DFT results

formula, symmetry, system, theory, remark, result
"F-terminated Si(100)-(2×1), one F per dimer atom", -, "etch step (*Si)SiF3 + Br(g) → *Si• + SiBrF3(g) (Br• breaking the last Si-Si back bond; once the site has reacted with 2 F2), cell area 1.18 nm²", r2SCAN+rVV10, not checked against measurements; without the halogen atom's spin-orbit coupling, adsorption energy before reaction (negative if bound) -0.17 eV; reaction energy (from the separated reactants to the separated products) -1.69 eV
"hydroxylated monoclinic HfO2(-111), with 2.3 terminal OH, 2.3 bridging OH and 2.3 H2O per nm²", -, "Al atom (in C2H6Al; bonded to 2 C, and to 2 O of the surface) of the adsorbed product of the step O-H* + AlMe3 → O-AlMe2* + CH4, coverage 0.76 per nm²", r2SCAN+rVV10, the product may have lower forms, shortest bond length Al-C 1.96 Å; longest bond length Al-C 1.98 Å; shortest bond length Al-O (to the surface) 1.81 Å; longest bond length Al-O (to the surface) 1.85 Å; height above the adsorbate-free surface's top heavy atom 0.9 Å
reaction Ru(C6H6)(chd)* → Ru(chd)* + C6H6* on Al-terminated RuAl(100) precovered with 22.3 Ru per nm², -, "1.61 nm² cell, chd: 1,3-cyclohexadiene", rev-vdW-DF2, this method missed its lab check on clean surfaces' barriers; the saddle has no imaginary mode on a rigid slab; the program warned about an electronic state; the search may have missed a lower arrangement of the layer; an earlier saddle may be higher; it binds differently on the clean surface; the clean surface's value is doubtful, "energy of the transition state less that on the clean surface, both relative to the gas -7.60 eV"
sapphire (Al2O3), -, "Al-site Zn, μ_tot(q = +1) = 2 μB, μ_tot(q = 0) = 1 μB", HSE06, such values missed their lab check, "relaxation energy (charge +1, from the geometry of charge 0) 0.71 eV; Huang Rhys factor (charge +1, from the geometry of charge 0) 9.6; effective phonon energy (charge +1, along the +1/0 configuration coordinate) 54 meV; relaxation energy (charge 0, from the geometry of charge +1) 0.79 eV; Huang Rhys factor (charge 0, from the geometry of charge +1) 10; effective phonon energy (charge 0, along the +1/0 configuration coordinate) 60 meV"
anatase TiO2, I41/amd, "F on O's site next to Y on Ti's site, charge +1, spin 1/2, about C2v symmetry, nucleus: O with 3 Ti at 1.92 to 1.99 Å, 2.69 Å from the atom with the most spin, mean of 4 alike", DD-PBE0 on HSE06 geometries, "a lower, rearranged state exists", isotropic ¹⁷O hyperfine coupling a -9.01 MHz; axial ¹⁷O hyperfine coupling b (A∥ = a + 2b) -7.20 MHz; net spin on the atom (in its Voronoi cell) 0.041 electrons
GaF3(01-12) surface with one added formula unit of GaF3, -, "reaction Ga* + 3 F* + SiBr4(g) → GaF2Br(g) + SiFBr3(g) at the added Ga atom (originally bonded to 6 F), cell area 2.01 nm²", HSE06-D3(BJ)//r2SCAN+rVV10, r2SCAN+rVV10 missed its lab check on which materials etch, overall reaction energy per atom removed 1.45 eV
amorphous Ga2O3 (a-Ga2O3), -, "O atom (bonded to 3 Ga; 2.73 Å from the defect) at an O vacancy with one H 2.1 Å away (charge -1; as H on metal; the missing O was bonded to 3 Ga; the metals nearest to the vacant site are Ga at 1.4 Å, Ga at 1.6 Å, Ga at 2.2 Å, Ga at 3.2 Å and Ga at 3.6 Å)", LAK on r2SCAN geometries, such values missed their lab check; a learned potential made the glass; metals trap two of the electrons, quadrupole coupling C_Q of ¹⁷O 5.43 MHz
reactant complex of the gas-phase abstraction Co(EtCp)2 + H → Co(cyclo[C(CHCH3)CHCHCHCH])(EtCp) + H2, -, multiplicity = 3, PW6B95-D3(BJ)//ωB97X-D3(BJ), not checked against measurements, enthalpy at 298 K relative to the separated reactants -94.5 kJ/mol